First-principles data

DyMn6Ge6 (space group P6/mmm), (10-10) surface, slab: large
functional: RPBE
RPBE adsorption energy of OH: -1.17 eV